Computed values

gas-phase reaction GaCl2(NMe2) → GaHCl2 + MeN=CH2
functional: PBE0-D3(BJ)
remark: not checked against measurements
enthalpy of activation at 298 K (one step): 180.5 kJ/mol
ΔS^‡ for one step at 298 K, 1 bar: 1 J/(mol K)